First-principles data

We ran r2SCAN on interstitial Co in amorphous As2Se3 (q = +2, average of the lowest-energy sites of the cells) (remark: this method missed its lab check; a learned potential made the glass; the guest binds to a flaw of the glass in some cells) and found that its distance from Co to its nearest neighbor is 2.34 Å.
We ran r2SCAN on Co interstitial in hydrogenated amorphous silicon carbonitride (a-SiCN:H, 21 at.% H) (q = +1, average of the lowest-energy sites of the cells) (remark: this method missed its lab check; the glass is a bond-switching model; the guest binds to a flaw of the glass in some cells) and found that its distance from Co to its nearest neighbor is 1.89 Å.
We ran r2SCAN on an extra Co atom in amorphous SiOₓ with x = 1.75 (charge +1, mean over cells' lowest sites) (remark: this method missed its lab check; the glass is a bond-switching model) and found that its distance from Co to its nearest neighbor is 2.01 Å.